Task: estimate the PET-OMat-S (machine-learned potential) result for IrCo2Ni (space group P-6m2).
Answer: lowest zone-center optical phonon frequency (negative if imaginary) 100.6 cm-1

Q: What does DFT-PBEsol give for Mg2LaZn2Sn2 (space group R-3m)?
A: The lowest zone-center optical phonon frequency (negative if imaginary) is 37.28 cm-1.

Q: What does MACE-MPA-0 (machine-learned potential) give for SrY4Rh5 (space group P4/mmm)?
A: The lowest zone-center optical phonon frequency (negative if imaginary) is 36.10 cm-1.

Task: estimate the DFT-PBEsol result for SrPdMnGe2 (space group I-4m2).
Answer: lowest zone-center optical phonon frequency (negative if imaginary) 79.80 cm-1

Q: What does DFT-PBEsol give for TaPtZn2 (space group P4mm)?
A: The lowest zone-center optical phonon frequency (negative if imaginary) is 105.1 cm-1.

Task: estimate the PET-OMAD-S (machine-learned potential) result for YSc2N3 (space group Pmmn).
Answer: lowest zone-center optical phonon frequency (negative if imaginary) 127.8 cm-1

Task: estimate the DFT-PBEsol result for IrGa2 (space group P-62m).
Answer: lowest zone-center optical phonon frequency (negative if imaginary) 94.77 cm-1

Task: estimate the PET-MAD-S 1.6 (machine-learned potential) result for La4SnSe3 (space group I4/mmm).
Answer: lowest zone-center optical phonon frequency (negative if imaginary) 44.91 cm-1